Computed values

HSE06 on r2SCAN geometries predicts that a Zn atom (bonded to 3 O; to 4 O without the defect; 3.03 Å from the defect) at an O vacancy holding one H (charge -1; as H on metal; the missing O was bonded to 2 Ga and 1 Zn; nearest metals Zn at 1.7 Å, Ga at 1.9 Å, Zn at 2.5 Å, Zn at 3.0 Å and Ga at 3.1 Å) in a-Ga-Zn-O (cation ratio Ga:Zn = 1:1) (remark: such values missed their lab check; a learned potential made the glass; metals trap two of the electrons; includes a lasting rearrangement of the glass) has a nuclear quadrupole coupling constant C_Q of ⁶⁷Zn of 48.3 MHz. PBEsol on HSE06 geometries predicts that Ga on Zr's site next to Hf on Zr's site in monoclinic ZrO2 (P21/c) (charge 0, spin 1/2, about C1 symmetry, nucleus: Ga with 6 O at 1.91 to 2.17 Å, part of the defect, 2.17 Å from the atom with the most spin) (remark: a lower, rearranged state exists; the isotropic part lacks core polarization) has an A_iso(⁶⁹Ga) of -48.5 MHz and a dipolar hyperfine coupling T(⁶⁹Ga) (A∥ = A_iso + 2T) of -0.79 MHz. r2SCAN+rVV10 predicts that a rearranged form of bare C54-TiSi2(001), after adsorbing 7.7 Cl per nm² (1.57 nm² cell) (remark: a rebuilt layer, which a real surface needn't reach) has a mean Bader charge of lifted surface Ti bonded to 4 Cl from the added atoms, before modification of 1.20 e, a mean Bader charge after the modification, lifted surface Ti bonded to 4 Cl of the added atoms of 1.63 e, a mean d(Ti–Si) of intact back bonds before modification (lifted surface Ti bearing 4 added Cl) of 2.628 Å and a mean intact Ti–Si back-bond length after modification for a raised surface Ti atom bound to 4 added Cl of 2.537 Å. r2SCAN+rVV10//rev-vdW-DF2 predicts that the reaction Ni(iPr-dad)2(g) + 12 NH3(g) → Ni(s) + 16 HCN(g) + 26 H2(g) (iPr-dad: 1,4-diisopropyl-1,4-diazabutadiene) (remark: this method missed its lab check, putting depositions too far uphill) has an electronic reaction energy ΔE_r of 39.49 eV, a thermodynamic driving force as ΔG of reaction at 200 °C, each gas at 1 bar of 14.15 eV, a thermodynamic driving force as ΔG of reaction at 300 °C, each gas at 1 bar of 10.17 eV and a thermodynamic driving force as ΔG of reaction at 400 °C, each gas at 1 bar of 6.14 eV. harmonic transition-state theory on RPBE//rev-vdW-DF2 gives dissociation of adsorbed Mo((CH3)3CN)2(N(CH3)2)2 into Mo((CH3)3CN)2(N(CH3)2) and N(CH3)2, both adsorbed, on molybdenum (110) precovered by 24.0 B atoms per square nanometre (A = 1.75 nm²) (remark: the search may have missed a lower arrangement of the layer; may be too fast, as any rise to the separated fragments isn't counted) a log10 k_fwd (s⁻¹) at 200 °C of 10.3, a log10 k_fwd (s⁻¹) at 300 °C of 10.8, a log10 k_fwd (s⁻¹) at 400 °C of 11.2 and a log10 of the reactive sticking probability at 300 °C of -11.0. harmonic transition-state theory on rev-vdW-DF2 gives the reaction SiOCH3* → CH3O* + Si* on Si-terminated ZrSi2(021) (axes c < a < b) (remark: this method missed its lab check on barriers) a log10 k_fwd (s⁻¹) at 200 °C of 0.8, a log10 k_fwd (s⁻¹) at 300 °C of 2.7, a log10 k_fwd (s⁻¹) at 400 °C of 4.1 and a common logarithm of the rate constant of the back reaction in s⁻¹ per site, at 300 °C and unit coverages of -0.4. r2SCAN+rVV10 on rescaled r2SCAN geometries predicts that fluorine trapped by the nitrogen vacancy in AlNTi2 (P6_3/mmc) (F coordinated by 6 Ti) (remark: not checked against measurements) has a binding energy of interstitial fluorine to the vacancy excluding ZPE (positive for attraction) of 1.15 eV and a vacancy trap binding energy for the fluorine interstitial (attraction positive, r2SCAN ZPVE included) of 1.14 eV. HSEsol gives a pair made of Ga on the Ge site and Al on the Ge site in rutile germanium oxide (P4_2/mnm) (most favourable atomic arrangement for each defect charge) (remark: the pair may not be bound; not checked against measurements) a lowest principal value of the elastic dipole tensor for q = -2, E_F = E_VBM (positive = expansive) of 5.5 eV, an intermediate principal value of the elastic dipole tensor (positive = expansive) for charge state -2, Fermi level at the VBM of 6.0 eV and a maximum principal elastic dipole, charge -2, E_F − E_VBM = 0 (positive for expansion) of 6.9 eV. DD-PBE0 on HSE06 geometries predicts that a pair made of Y on the Al site and Y on the Al site in alpha-aluminium oxide (R-3c) (charge +2, spin 1, about C1 symmetry, nucleus: Y with 9 O at 2.04 to 2.91 Å, part of the defect, 6.14 Å from the atom with the most spin) (remark: the isotropic part lacks core polarization) has an isotropic HFCC of ⁸⁹Y of 3.95 MHz and an Y-89 axial HFCC b (A∥ = a_iso + 2b) of -0.46 MHz. HSE06 on r2SCAN geometries gives an O atom (bonded to 3 In and 1 Zn; 1.71 Å from the defect) at an O vacancy holding two H (charge +2; as one H on metal and a hydroxyl; the missing O was bonded to 4 In; nearest metals In at 1.9 Å, In at 2.4 Å, In at 2.5 Å, In at 2.9 Å and Zn at 3.5 Å) in a-In-Zn-O (cation ratio In:Zn = 2:1) (remark: such values missed their lab check; a learned potential made the glass; the sign means little, as η is near 1) a ¹⁷O quadrupolar coupling constant C_Q of -1.61 MHz. PBE0-D3(BJ)//ωB97X-D3(BJ) predicts that the neutral-Cl-loss channel of dissociative electron attachment to gaseous ScCl3(py), giving ScCl2(py)⁻ (py: pyridine) (remark: not checked against measurements; a ground state's spin is unsure) has a 0 K thermochemical limit for the reaction of 3.84 eV. hybrid DFT (HSE06) gives interstitial O near the orthorhombic Hf0.5Zr0.5O2(100)/amorphous SiO2 interface (0.1 Å into the orthorhombic Hf0.5Zr0.5O2 from interface 1, bonded to 2 Hf + 1 Zr at charge +1, bonded to 1 Hf + 1 Si + 1 Zr at charge -2) (remark: one site in one model; shallow levels aren't counted; the defect moves or rebonds away from this site) a favoured charge state with the Fermi level at the valence band edge of orthorhombic Hf0.5Zr0.5O2 of 1 e and an equilibrium defect charge state for E_F at the orthorhombic Hf0.5Zr0.5O2 CBM of -2 e. DFT (r2SCAN) predicts that B in an interstitial position in niobium(IV) carbide (Fm-3m) (energetically preferred site, B with 3 C and 1 Nb neighbors) has a QTAIM atomic charge q(B) of 1.06 e and a QTAIM atomic basin volume of B of 3.7 Å³. ωB97X-V predicts that an intermediate of the gas-phase ligand exchange WO(CH3)2F2 + Al(CH3)3 → WO(CH3)3F + Al(CH3)2F (singlet, with both the old and the new bonds) has a net Hirshfeld charge on the first reactant moiety of -0.06 e. rev-vdW-DF2//r2SCAN+rVV10 gives AlEt3 adsorbed on Ge(100)-(2×1), with one OH and one H on each dimer, and every OH on the same side of the row (coverage 0.78 per nm², reacted: split into AlC4H11O (with OH from the surface, on O) and C2H5 (on Ge), 1 Al-C bond opened) (remark: not checked against measurements; counts from the monomer, though the vapour can be largely dimers; other products may be lower) an adsorption energy of the reacted state relative to the gas-phase molecule (negative if exothermic) of -2.64 eV. r2SCAN+rVV10//rev-vdW-DF2 predicts that solid Ti(C9H16NO2)2(NEt2)2 (C9H16NO2 has SMILES COCCCN=C(C)C=C(C)[O-]) (molecular crystal, SG C2/c, 2 f.u./primitive cell, hypothetical packing modeled on the Zr analog) (remark: the same calculation in rev-vdW-DF2 missed its lab check on differences between like compounds) has a static sublimation energy without vibrational contributions of 168.8 kJ mol⁻¹ and an enthalpy of sublimation at 298 K, estimated as the static sublimation energy minus 2RT of 163.8 kJ mol⁻¹. r2SCAN+rVV10 predicts that Cr on Sb's site in orthorhombic Sb2Se3 (Pnma) (on the 4c site with 5 Se neighbours at a mean 2.84 Å) (remark: this charge state isn't settled) has a shortest Cr–Se bond length, q = 0 of 2.42 Å, a Cr displacement from the ideal lattice site, charge state 0 of 0.41 Å, a shortest Cr–Se bond length, q = -1 of 2.60 Å and a Cr displacement from the ideal lattice site, charge state -1 of 0.38 Å. DFT (r2SCAN) gives an Mg atom inserted into amorphous Ru70Ta30 (relaxed from the largest voids, site-averaged) (remark: not checked against measurements; a learned potential made the glass) an incorporation energy with respect to bulk Mg of 0.67 eV. PBEsol on r2SCAN+rVV10 geometries gives a shorted FeCAP made of (001)-oriented Pca21 Hf0.5Zr0.5O2 and Mo(110) electrodes (8-cation-plane ordered-alloy film, bcc Mo electrodes strained to the film's in-plane lattice, abrupt monodomain model, P referenced to cubic fluorite, top electrode's interfacial plane replaced by Nb) (remark: not checked against measurements; such voltages were far off in lab checks, mostly with the wrong sign) a top-minus-bottom electron barrier asymmetry at D = 0, expressed as a voltage of -0.41 V. PBEsol on HSE06 geometries gives a pair made of Sr on the Hf site and C on the O site in HZO (Pc) (polar orthorhombic phase, Hf and Zr in alternate (001) planes, charge +1, spin 1/2, on the O site with 2 Hf and 2 Zr at a mean 2.19 Å, about C1 symmetry, nucleus: Hf with 6 O at 2.04 to 2.18 Å and 1 C at 2.36 Å, 2.36 Å from the atom with the most spin) (remark: this charge is never the stable one; the isotropic part lacks core polarization) a Hf-177 isotropic HFCC of 5.00 MHz and a ¹⁷⁷Hf dipolar HFC A_dip (A∥ = A_iso + 2A_dip) of 3.87 MHz. RPBE//rev-vdW-DF2 gives the reaction H2* → 2 H* on Al-terminated Al3Ti(110) precovered with 3.6 N(CH3)2 per nm² (A = 1.4 nm²) (remark: not checked against measurements) a reaction energy with each species adsorbed separately of -0.43 eV. DFT (r2SCAN) gives an H atom (neighbours Ga at 1.68 Å (which has 4 O), Zn at 1.93 Å (3 O); nearest O at 2.60 and 2.66 Å) at an O vacancy holding one H (charge 0; as H on metal; the missing O was bonded to 1 Ga and 3 Zn; nearest metals Ga at 2.0 Å, Zn at 2.0 Å, Zn at 2.5 Å, Zn at 2.5 Å and Zn at 2.8 Å) in a-Ga-Zn-O (cation ratio Ga:Zn = 1:2) (remark: not checked against measurements; a learned potential made the glass; this form is never the stable one in HSE06) an isotropic part of the ¹H hyperfine tensor of 46.5 MHz, a principal value of A(¹H) with the smallest magnitude of 43.3 MHz, a principal ¹H hyperfine coupling constant of intermediate magnitude of 44.7 MHz and an A_max(¹H) (hyperfine principal value of largest magnitude) of 51.5 MHz. HSE06 on r2SCAN geometries gives an O atom (bonded to 1 In and 3 Zn; 3.78 Å from the defect) at interstitial H (charge -1; as a hydroxyl; nearest metals Ga at 2.3 Å, Zn at 2.4 Å, Zn at 2.5 Å, Zn at 2.6 Å and In at 2.6 Å) in amorphous InGaZnO4 cooled from the melt at 3 K/ps (remark: such values missed their lab check; a learned potential made the glass; it may ionize in a larger cell; metals trap two of the electrons, and in HSE06 such forms are almost never as stable as charge +1) a ¹⁷O quadrupolar coupling constant C_Q of 2.33 MHz. PBEsol on r2SCAN geometries predicts that one impact of a neutral 25 eV Kr atom on rearranged form of amorphous SiO2 with F (incident along the normal, aimed at a point 0.1 Å from the highest Si atom, on a line that passes 0.89 Å from F 0.8 Å above the top and 0.10 Å from Si 0.4 Å below the top, slab at 0 K) (remark: not checked against measurements; one trajectory, not a mean; a learned potential made the glass) has an E(relaxed slab) + E(departed species at rest) − E(initial slab) − E(free projectile) of 5.14 eV.